Simulation summary

## ordered CuAl₀.₅In₀.₂₅Ga₀.₂₅O₂ [C2/m]
HSE06 results
E_mix (ref. Cu₂AlGaO₄ and Cu₂AlInO₄, both P2/m): 14.24 meV/atom